Calculated properties

- amorphous oxide of In and Ga in the atomic ratio 2:1, In atom (bonded to 6 O; 3.49 Å from the defect) at interstitial H (charge -1; as a hydroxyl; nearest metals Ga at 2.3 Å, In at 2.4 Å, In at 2.5 Å, In at 2.7 Å and In at 2.8 Å): r2SCAN (remark: such values missed their lab check, which had only other elements; a learned potential made the glass; it may ionize in a larger cell; metals trap two of the electrons, and in HSE06 such forms are almost never as stable as charge +1) quadrupole coupling C_Q of ¹¹⁵In -204 MHz, field-gradient asymmetry η 0.68
- amorphous In-Ga oxide (In:Ga = 3:1), In atom (bonded to 4 O; 3.96 Å from the defect) at an O vacancy with one H 3.2 Å away (charge -1; as H on metal; the missing O was bonded to 4 In; the metals nearest to the vacant site are In at 1.8 Å, In at 1.8 Å, In at 2.4 Å, In at 3.8 Å and In at 3.8 Å): r2SCAN (remark: such values missed their lab check, which had only other elements; a learned potential made the glass; metals trap two of the electrons, and in HSE06 such forms are almost never as stable as charge +1) quadrupole coupling C_Q of ¹¹⁵In 251 MHz, field-gradient asymmetry η 0.77
- non-crystalline In–Ga–Zn oxide with [In]:[Ga]:[Zn] = 5:1:3, In atom (bonded to 6 O; 3.02 Å from the defect) at interstitial H (charge +1; as a hydroxyl; nearest metals Zn at 2.6 Å, In at 2.6 Å, In at 2.7 Å, In at 2.7 Å and In at 2.8 Å): LAK on r2SCAN geometries (remark: such values missed their lab check, which had only other elements; a learned potential made the glass) quadrupole coupling C_Q of ¹¹⁵In 140 MHz
- amorphous In-Ga-Zn oxide (In:Ga:Zn = 4:1:1), In atom (bonded to 5 O at 2.00 to 2.25 Å), defect-free, quenched sample 5: LAK on r2SCAN geometries (remark: such values missed their lab check, which had only other elements; a learned potential made the glass; the sign means little, as η is near 1) quadrupole coupling C_Q of ¹¹⁵In -297 MHz
- non-crystalline In–Ga–Zn oxide with [In]:[Ga]:[Zn] = 3:2:1, In atom (with a share of the trapped electrons; neighbours O at 2.11, 2.12 and 2.17 Å; nearest metal In at 2.90 Å; 3.02 Å from the defect) at interstitial H (charge -1; as a hydroxyl; nearest metals Ga at 2.4 Å, In at 2.5 Å, In at 2.8 Å, In at 3.0 Å and In at 3.6 Å): LAK on r2SCAN geometries (remark: such values missed their lab check, which had only other elements; a learned potential made the glass; it may ionize in a larger cell; metals trap two of the electrons, and in HSE06 such forms are almost never as stable as charge +1) quadrupole coupling C_Q of ¹¹⁵In 137 MHz, field-gradient asymmetry η 0.64
- amorphous oxide of In and Zn in the atomic ratio 2:1, In atom (with a share of the trapped electrons; neighbours O at 2.11, 2.13 and 2.25 Å; nearest metal In at 2.80 Å; 1.73 Å from the defect) at an O vacancy (charge 0; the missing O was bonded to 3 In; nearest metals In at 1.7 Å, In at 2.3 Å, In at 2.5 Å, In at 3.0 Å and In at 3.2 Å): HSE06 on r2SCAN geometries (remark: such values missed their lab check, which had only other elements; a learned potential made the glass; the structure isn't a minimum in HSE06) quadrupole coupling C_Q of ¹¹⁵In -287 MHz, field-gradient asymmetry η 0.72
- non-crystalline In–Ga–Zn oxide with [In]:[Ga]:[Zn] = 3:1:1, In atom (bonded to 5 O; 2.43 Å from the defect) at interstitial H (charge -1; as a hydroxyl; nearest metals In at 2.4 Å, In at 2.7 Å, In at 2.7 Å, In at 3.0 Å and Ga at 3.2 Å): HSE06 on r2SCAN geometries (remark: such values missed their lab check, which had only other elements; a learned potential made the glass; the structure isn't a minimum in HSE06; it may ionize in a larger cell; metals trap two of the electrons, and in HSE06 such forms are almost never as stable as charge +1) quadrupole coupling C_Q of ¹¹⁵In -268 MHz
- amorphous oxide of In and Zn in the atomic ratio 5:1, In atom (bonded to 6 O; 3.32 Å from the defect) at interstitial H (charge +1; as a hydroxyl; nearest metals In at 2.6 Å, In at 2.6 Å, In at 2.6 Å, In at 2.8 Å and Zn at 2.8 Å): r2SCAN (remark: such values missed their lab check, which had only other elements; a learned potential made the glass; includes a lasting rearrangement of the glass) quadrupole coupling C_Q of ¹¹⁵In -111 MHz, field-gradient asymmetry η 0.52
- amorphous In-Ga-Zn oxide (In:Ga:Zn = 10:1:1), In atom (bonded to 5 O; to 6 O without the defect; 3.21 Å from the defect) at interstitial H (charge -1; as H on metal; nearest metals In at 1.8 Å, In at 2.8 Å, Zn at 2.9 Å, Ga at 3.2 Å and In at 3.2 Å): r2SCAN (remark: such values missed their lab check, which had only other elements; a learned potential made the glass; usually not the lowest form at this charge; includes a lasting rearrangement of the glass) quadrupole coupling C_Q of ¹¹⁵In 229 MHz, field-gradient asymmetry η 0.77
- amorphous oxide of In and Ga in the atomic ratio 1:2, In atom (neighbours O at 2.03, 2.11, 2.13, 2.18 and 2.19 Å; nearest metal Ga at 3.18 Å; 2.44 Å from the defect) at an O vacancy (charge +2; the missing O was bonded to 2 In and 2 Ga; nearest metals Ga at 2.3 Å, In at 2.4 Å, Ga at 2.4 Å, In at 2.4 Å and Ga at 3.3 Å): r2SCAN (remark: such values missed their lab check, which had only other elements; a learned potential made the glass) quadrupole coupling C_Q of ¹¹⁵In 288 MHz, field-gradient asymmetry η 0.79
- amorphous In-Ga-Zn oxide (In:Ga:Zn = 2:1:3), In atom (bonded to 5 O at 2.08 to 2.19 Å), defect-free, quenched sample 5: LAK on r2SCAN geometries (remark: such values missed their lab check, which had only other elements; a learned potential made the glass) quadrupole coupling C_Q of ¹¹⁵In 162 MHz
- amorphous In-Zn oxide (In:Zn = 1:1), In atom (bonded to 5 O; to 6 O without the defect; 2.46 Å from the defect) at an O vacancy with one H 4.6 Å away (charge -1; as H on metal; the missing O was bonded to 3 In and 1 Zn; the metals nearest to the vacant site are In at 1.7 Å, In at 2.3 Å, In at 2.5 Å, In at 2.5 Å and Zn at 3.5 Å): r2SCAN (remark: such values missed their lab check, which had only other elements; a learned potential made the glass; it may ionize in a larger cell; metals trap two of the electrons, and in HSE06 such forms are almost never as stable as charge +1) quadrupole coupling C_Q of ¹¹⁵In -163 MHz, field-gradient asymmetry η 0.54
- amorphous In-Zn oxide (In:Zn = 1:2), In atom (bonded to 5 O; 3.51 Å from the defect) at an O vacancy (charge 0; the missing O was bonded to 1 In and 3 Zn; nearest metals Zn at 1.7 Å, Zn at 1.8 Å, In at 2.2 Å, Zn at 2.7 Å and In at 3.0 Å): LAK on r2SCAN geometries (remark: such values missed their lab check, which had only other elements; a learned potential made the glass; it may ionize in a larger cell; includes a lasting rearrangement of the glass) quadrupole coupling C_Q of ¹¹⁵In -273 MHz
- non-crystalline In–Ga–Zn oxide with [In]:[Ga]:[Zn] = 1:4:1, In atom (with a share of the trapped electrons; neighbours O at 2.05, 2.14, 2.34 and 2.41 Å; nearest metal Ga at 2.78 Å; 1.84 Å from the defect) at an O vacancy (charge 0; the missing O was bonded to 3 In and 1 Ga; nearest metals Ga at 1.6 Å, In at 1.8 Å, In at 2.6 Å, In at 2.7 Å and Ga at 3.2 Å): LAK on r2SCAN geometries (remark: such values missed their lab check, which had only other elements; a learned potential made the glass; the sign means little, as η is near 1) quadrupole coupling C_Q of ¹¹⁵In 166 MHz, field-gradient asymmetry η 0.90
- non-crystalline In–Ga–Zn oxide with [In]:[Ga]:[Zn] = 1:3:2, In atom (bonded to 6 O; 3.83 Å from the defect) at an O vacancy (charge +2; the missing O was bonded to 1 In and 2 Ga; nearest metals Ga at 2.4 Å, In at 2.5 Å, Ga at 2.5 Å, Zn at 2.9 Å and Zn at 3.3 Å): r2SCAN (remark: such values missed their lab check, which had only other elements; a learned potential made the glass; the sign means little, as η is near 1) quadrupole coupling C_Q of ¹¹⁵In 203 MHz, field-gradient asymmetry η 0.93
- non-crystalline In–Ga–Zn oxide with [In]:[Ga]:[Zn] = 2:1:2, In atom (bonded to 6 O; 3.28 Å from the defect) at interstitial H (charge +1; as a hydroxyl; nearest metals In at 2.5 Å, In at 2.5 Å, In at 2.7 Å, Zn at 3.0 Å and In at 3.3 Å): LAK on r2SCAN geometries (remark: such values missed their lab check, which had only other elements; a learned potential made the glass) quadrupole coupling C_Q of ¹¹⁵In -143 MHz
- amorphous oxide of In and Ga in the atomic ratio 1:5, In atom (bonded to 5 O at 2.11 to 2.20 Å), pristine, quenched model 7: LAK on r2SCAN geometries (remark: such values missed their lab check, which had only other elements; a learned potential made the glass) quadrupole coupling C_Q of ¹¹⁵In 135 MHz
- non-crystalline In–Ga–Zn oxide with [In]:[Ga]:[Zn] = 2:3:1, In atom (neighbours O at 2.05, 2.06, 2.14, 2.24, 2.48 and 2.55 Å; nearest metal Ga at 3.05 Å; 2.73 Å from the defect) at interstitial H (charge +1; as a hydroxyl; nearest metals Zn at 2.3 Å, Ga at 2.6 Å, In at 2.6 Å, In at 2.7 Å and Ga at 2.9 Å): r2SCAN (remark: such values missed their lab check, which had only other elements; a learned potential made the glass) quadrupole coupling C_Q of ¹¹⁵In 179 MHz, field-gradient asymmetry η 0.66
- amorphous InGaZnO4 of low density (4.75 g/cm³), In atom (bonded to 6 O; to 5 O without the defect; 3.97 Å from the defect) at an O vacancy (charge +2; the missing O was bonded to 2 In and 1 Ga; nearest metals Ga at 2.1 Å, In at 2.3 Å, In at 3.2 Å, In at 3.2 Å and Zn at 4.0 Å): r2SCAN (remark: such values missed their lab check, which had only other elements; a learned potential made the glass; includes a lasting rearrangement of the glass; the sign means little, as η is near 1) quadrupole coupling C_Q of ¹¹⁵In -247 MHz, field-gradient asymmetry η 0.99
- amorphous oxide of In and Ga in the atomic ratio 1:1, In atom (bonded to 6 O at 2.10 to 2.40 Å), pristine, quenched model 7: LAK on r2SCAN geometries (remark: such values missed their lab check, which had only other elements; a learned potential made the glass) quadrupole coupling C_Q of ¹¹⁵In -144 MHz
- non-crystalline In–Ga–Zn oxide with [In]:[Ga]:[Zn] = 1:2:1, In atom (bonded to 5 O; 3.71 Å from the defect) at an O vacancy holding one H (charge +1; as H on metal; the missing O was bonded to 2 In and 1 Ga; nearest metals Ga at 1.9 Å, In at 2.3 Å, In at 2.3 Å, Zn at 3.0 Å and In at 3.7 Å): r2SCAN (remark: such values missed their lab check, which had only other elements; a learned potential made the glass) quadrupole coupling C_Q of ¹¹⁵In -180 MHz, field-gradient asymmetry η 0.35